HSE06 without dispersion (on r2SCAN+rVV10's structures) predicts that CrOF (#59) (scheme: MBD-FI, parts: layers) has an E_exf (HSE06, no dispersion) of -3.7 meV/Å^2.
HSE06 without dispersion (on r2SCAN+rVV10's structures) gives ZnMoTeO6 (#18) (scheme: MBD-FI, parts: layers) an E_exf (HSE06, no dispersion) of 1.4 meV/Å^2.
HSE06 without dispersion (on r2SCAN+rVV10's structures) predicts that leiteite zinc metaarsenite (scheme: MBD-FI, parts: layers) has an E_exf (HSE06, no dispersion) of -1.4 meV/Å^2.
HSE06 without dispersion (on r2SCAN+rVV10's structures) predicts that MnSnI4 (#12) (scheme: MBD-FI, parts: layers) has an E_exf (HSE06, no dispersion) of -1.1 meV/Å^2.
HSE06 without dispersion (on r2SCAN+rVV10's structures) gives lead sulfide (#63) (scheme: MBD-FI, parts: layers) an E_exf (HSE06, no dispersion) of 4.4 meV/Å^2.
HSE06 without dispersion (on r2SCAN+rVV10's structures) gives BiBr2F (Immm) (scheme: MBD-FI, parts: layers) an E_exf (HSE06, no dispersion) of -1.9 meV/Å^2.
HSE06 without dispersion (on r2SCAN+rVV10's structures) predicts that yttrium tritelluride (#63) (scheme: MBD-FI, parts: layers) has an E_exf (HSE06, no dispersion) of 1.2 meV/Å^2.
HSE06 without dispersion (on r2SCAN+rVV10's structures) gives cadmium hydroxychloride (#186) (scheme: MBD-FI, parts: layers) an E_exf (HSE06, no dispersion) of 25.6 meV/Å^2.
HSE06 without dispersion (on r2SCAN+rVV10's structures) predicts that SrSb2O4 (#12) (scheme: MBD-FI, parts: layers) has an E_exf (HSE06, no dispersion) of -2.2 meV/Å^2.
HSE06 without dispersion (on r2SCAN+rVV10's structures) predicts that Al2Si4O10(O2) (P-1) (scheme: MBD-FI, parts: layers) has an E_exf (HSE06, no dispersion) of -3.0 meV/Å^2.
HSE06 without dispersion (on r2SCAN+rVV10's structures) gives InSiTe3 (#162) (scheme: MBD-FI, parts: layers) an E_exf (HSE06, no dispersion) of 0.1 meV/Å^2.
the tool for HSE06 with many-body dispersion predicts that monoclinic gallium telluride (scheme: MBD-FI, parts: layers) has an E_exf (HSE06, no dispersion) of -2.2 meV/Å^2.
HSE06 without dispersion (on r2SCAN+rVV10's structures) gives 1T-chromium diselenide (scheme: MBD-FI, parts: layers) an E_exf (HSE06, no dispersion) of 5.2 meV/Å^2.
HSE06 without dispersion (on r2SCAN+rVV10's structures) gives Fe2Ga2S5 (#164) (scheme: MBD-FI, parts: layers) an E_exf (HSE06, no dispersion) of -3.2 meV/Å^2.
HSE06 without dispersion (on r2SCAN+rVV10's structures) predicts that tin(II) monofluorophosphate (#14) (scheme: MBD-FI, parts: layers) has an E_exf (HSE06, no dispersion) of 0.3 meV/Å^2.
HSE06 without dispersion (on r2SCAN+U+rVV10's structures) gives NiS2O6F2 (#147) (scheme: MBD-FI, parts: layers) an E_exf (HSE06, no dispersion) of -4.0 meV/Å^2.
HSE06 without dispersion (on r2SCAN+D4's structures) predicts that Te2SeO7 (#31) (scheme: MBD, parts: layers) has an E_exf (HSE06, no dispersion) of 19.6 meV/Å^2.
HSE06 without dispersion (on r2SCAN+U+rVV10's structures) gives MnMoTeO6 (#18) (scheme: MBD-FI, parts: layers) an E_exf (HSE06, no dispersion) of 2.6 meV/Å^2.
HSE06 without dispersion (on r2SCAN+rVV10's structures) predicts that Sr2SBr2 (P-3m1) (scheme: MBD-FI, parts: layers) has an E_exf (HSE06, no dispersion) of -1.1 meV/Å^2.
HSE06 without dispersion (on r2SCAN+D4's structures) predicts that zirconium phosphite (#164) (scheme: MBD-FI, parts: layers) has an E_exf (HSE06, no dispersion) of -4.1 meV/Å^2.
HSE06 without dispersion (on r2SCAN+D4's structures) gives monoclinic arsenic triselenide (#14) (scheme: MBD, parts: layers) an E_exf (HSE06, no dispersion) of 0.0 meV/Å^2.
HSE06 without dispersion (on r2SCAN+rVV10's structures) gives TaNi2Te2 (Pnma) (scheme: MBD-FI, parts: layers) an E_exf (HSE06, no dispersion) of -1.1 meV/Å^2.
HSE06 without dispersion (on r2SCAN+rVV10's structures) gives IrNb9S20 (#2) (scheme: MBD-FI, parts: layers) an E_exf (HSE06, no dispersion) of -3.6 meV/Å^2.
HSE06 without dispersion (on r2SCAN+rVV10's structures) predicts that Nb5Se2 (I4/mmm) (scheme: MBD-FI, parts: layers) has an E_exf (HSE06, no dispersion) of 1.3 meV/Å^2.
HSE06 without dispersion (on r2SCAN+D4's structures) gives ZrNBr (R-3m) (scheme: MBD-FI, parts: layers) an E_exf (HSE06, no dispersion) of -1.6 meV/Å^2.
HSE06 without dispersion (on r2SCAN+rVV10's structures) gives CrSiSe3 (#148) (scheme: MBD-FI, parts: layers) an E_exf (HSE06, no dispersion) of -2.1 meV/Å^2.
HSE06 without dispersion (on r2SCAN+D4's structures) gives lithium tellurite (#15) (scheme: MBD-FI, parts: layers) an E_exf (HSE06, no dispersion) of -1.6 meV/Å^2.
the tool for HSE06 with many-body dispersion predicts that HfGeTe4 (#36) (scheme: MBD-FI, parts: layers) has an E_exf (HSE06, no dispersion) of 0.0 meV/Å^2.